ZnIrY [Cmcm] / DFT (r2SCAN) / enthalpy of formation: -0.74 eV atom⁻¹